Computed values

[r2SCAN] O substituting for N at the Σ3 (112)[1-10] symmetric tilt grain boundary in rock-salt TiN, most stable site, one solute atom per 0.88 nm²: smallest O-Ti spacing around the O solute = 2.01 Å, smallest O-N spacing around the O solute = 2.43 Å, atoms-in-molecules (AIM) charge of the O solute atom = -1.35 e, V_Vor(O solute) = 10.7 Å³